First-principles data

When the Mg_In defect in w-InN (charge -1) is calculated with DFT (PBEsol) (remark: the host's gap nearly or wholly closes in this functional), the spring constant along the Mg–N axis for each of the 4 nearest N atoms is 4.1 eV/Å².